Simulation summary

- Ca4MgSn3 intermetallic in #15, neutral magnesium vacancy, 32-atom supercell, elemental reference states: hybrid DFT (HSE06) (remark: doubtful: it includes the strain energy of another functional's geometry) energy of formation 1.98 eV
- Mg5La6Ag intermetallic in #65, neutral lanthanum vacancy (14-fold site), 36-atom supercell, elemental reference states: r2SCAN+SOC (remark: doubtful: it includes the strain energy of another functional's geometry) energy of formation 1.92 eV
- calcium platinum boride CaPt3B in #187, neutral interstitial oxygen atom, 30-atom supercell, elemental reference states: hybrid DFT (HSE06) (remark: doubtful: it includes the strain energy of another functional's geometry) energy of formation -0.16 eV
- MoTa3S7Se in #160, neutral tantalum vacancy (site 3 of 3), 36-atom supercell, elemental reference states: r2SCAN+D3(BJ) energy of formation 6.12 eV